Computed values

Q: What does HSE06 give for Ge on Ga's site next to a vacancy of Ga in wurtzite GaN (space group P63mc) (charge +1, spin 3/2, about C1 symmetry, nucleus: Ga with 4 N at 1.93 to 1.94 Å, 1.93 Å from the atom with the most spin) (remark: the ground state is unsure; the isotropic part lacks core polarization)?
A: The isotropic ⁶⁹Ga hyperfine coupling a is -35.2 MHz and the axial ⁶⁹Ga hyperfine coupling b (A∥ = a + 2b) is -0.39 MHz.